First-principles data

coesite (SiO2), biaxially strained by +0.8% in the (010) plane
functional: DFT-HSE06
longest distance from Si to its first shell of neighbours: 1.621 Å
strain normal to the (010) plane: -0.421 %

HfTiSi4 [F222]
functional: DFT-r2SCAN
longest distance from Si to its first shell of neighbours: 3.290 Å

Ag2ZnSiO4 [Pc], biaxially strained by +1.6% in the (001) plane
functional: DFT-r2SCAN
longest distance from Si to its first shell of neighbours: 1.646 Å
strain normal to the (001) plane: -1.930 %

TiCoRhSi [Cmmm], P = 5 GPa
functional: DFT-r2SCAN
longest distance from Si to its first shell of neighbours: 2.875 Å
change in volume: -2.042 %

NbPdSi [Pnma], -1% uniaxial strain along [100]
functional: DFT-r2SCAN
longest distance from Si to its first shell of neighbours: 2.758 Å
mean transverse strain: 0.330 %

Mg2Ni2Si3 [C2/m], P = 2 GPa
functional: DFT-r2SCAN
longest distance from Si to its first shell of neighbours: 2.963 Å
change in volume: -1.599 %

Ti4MoSi3 [Cmmm], P = 4 GPa
functional: DFT-r2SCAN
longest distance from Si to its first shell of neighbours: 3.005 Å
change in volume: -2.332 %

TiSiGe [Fdd2], +2% uniaxial strain along [100]
functional: DFT-r2SCAN
longest distance from Si to its first shell of neighbours: 2.880 Å
mean transverse strain: -0.256 %

La2SiO5 [C2/c], biaxially strained by +1.5% in the (001) plane
functional: DFT-r2SCAN
longest distance from Si to its first shell of neighbours: 1.654 Å
strain normal to the (001) plane: -1.155 %

Co2Ni3Si10 [Immm], biaxially strained by +2.4% in the (001) plane
functional: DFT-r2SCAN
longest distance from Si to its first shell of neighbours: 2.800 Å
strain normal to the (001) plane: -1.661 %

orthorhombic SiSe2, biaxially strained by -1.5% in the (001) plane
functional: r2SCAN+D3(BJ)
longest distance from Si to its first shell of neighbours: 2.280 Å
strain normal to the (001) plane: 0.058 %

Hf3SiO [Cmcm], P = 4.5 GPa
functional: DFT-r2SCAN
longest distance from Si to its first shell of neighbours: 2.768 Å
change in volume: -2.401 %